First-principles data

Q: What does HISS give for missing O atom near the interface of a HfO₂ film on GaAs(110) (0.8 Å into the amorphous HfO2 from interface 1, the upper (110) face of GaAs against HfO2, at a site bonded to 1 Ga + 2 Hf) (remark: one site in one model; a metastable level in HSE06; the glass itself may hold the carrier; not converged with the cell's size; the same calculation in HSE06 missed its lab check)?
A: The Fermi level position above the GaAs VBM where the stable charge state changes between 0 and -1 is 1.43 eV.

Q: What does hybrid DFT (HSE06) give for V_As near the Al₂O₃/GaAs(001) interface (Ga-terminated GaAs) (depth 4.7 Å into GaAs from interface 1 (top cation-terminated GaAs(001)/Al₂O₃ interface), bonded to 4 Ga) (remark: one site in one model; a metastable level; a nearby site is lower; a lower state of another sort isn't counted; this method missed its lab check)?
A: The Fermi level position above the GaAs VBM where the stable charge state changes between +3 and +2 is 0.07 eV, the trap depth below the GaAs conduction band edge, +3/+2 transition is 1.18 eV, the Et − Ev (+3/+2), a-Al₂O₃ is 2.82 eV and the (+3/+2) charge transition level below the CBM of amorphous Al₂O₃ is 2.62 eV.

Task: estimate the DFT (r2SCAN) result for phosphorus vacancy near the heterointerface of pseudomorphic In₀.₅Ga₀.₅P grown on GaAs(001) (at a depth of 6.3 Å in the In₀.₅Ga₀.₅P from interface 1, with 2 Ga + 2 In as nearest neighbors) (remark: one site in one model; one charge is only metastable; the same calculation in HSE06 missed its lab check).
Answer: Fermi level position above the GaAs VBM where the stable charge state changes between -1 and -2 1.03 eV